Calculated properties

According to rev-vdW-DF2, hexagonal BrGeP (P6₃mc) (at p = 3 GPa) has a volume of 21.4 Å³ per atom.